DFT results

Task: estimate the LAK on r2SCAN geometries result for a Zn atom (bonded to 3 O; to 4 O without the defect; 3.97 Å from the defect) at interstitial H (charge -1; as a hydroxyl; nearest metals Zn at 2.5 Å, Ga at 2.8 Å, In at 2.9 Å, Zn at 3.0 Å and Ga at 3.1 Å) in InGaZnO<sub>4</sub> quenched into the amorphous state at 270 K ps⁻¹ (remark: such values missed their lab check; a learned potential made the glass; metals trap two of the electrons, and in HSE06 such forms are almost never as stable as charge +1; includes a lasting rearrangement of the glass).
Answer: ⁶⁷Zn quadrupolar coupling constant C_Q 42.2 MHz